According to CCSD(T)//ωB97X-D3(BJ), the gas-phase ion-pair formation e⁻ + BMe2Et → BMe2⁺ + C2H5⁻ + e⁻ (remark: not checked against measurements) has a thermochemical onset at 0 K of 10.55 eV.

According to ωB97M-V//ωB97X-D3(BJ), the gas-phase dissociative electron attachment e⁻ + CH2=CHCN → CH2CCN + H⁻ (parent molecule: acrylonitrile) (remark: not checked against measurements) has a thermochemical onset at 0 K of 3.73 eV.

According to ωB97M-V//ωB97X-D3(BJ), the gas-phase dissociative electron attachment e⁻ + MoCl3(NEt2) → MoCl3⁻ + NEt2 (remark: not checked against measurements) has a thermochemical onset at 0 K of 0.30 eV.

According to B2GP-PLYP-D3(BJ)//ωB97X-D3(BJ), the gas-phase dissociative ionization e⁻ + PdH(acac) → PdH + acac⁺ (rearranged) + 2 e⁻ (acac: acetylacetonato) (remark: not checked against measurements) has a thermochemical onset at 0 K of 11.02 eV.